In4As3P (P-43m), interstitial Ar by r²SCAN+rVV10 → binding energy of an extra argon atom to the host lattice -3.05 eV, V(host + one Ar atom) − V(host) 24.6 Å^3, change in total magnetic moment of the cell on adding one Ar atom 0.00 μB